## Sr₂Si₃O₈ (C2/m)
MACE-MPA-0 (machine-learned potential) results
remark: without LO-TO splitting
highest phonon wavenumber at q = 0 (without LO–TO splitting): 769 cm⁻¹

## Nb₄Ag (Fmmm)
MACE-MPA-0 (machine-learned potential) results
remark: without LO-TO splitting
highest phonon wavenumber at q = 0 (without LO–TO splitting): 186 cm⁻¹